Calculated properties

Q: What does PW91 give for Si9Ge3N16 [P1] (remark: doubtful: it includes the strain energy of another functional's geometry)?
A: The energy of mixing from Ge3N4 and Si3N4 in the P31c structure is 5.705 meV/atom.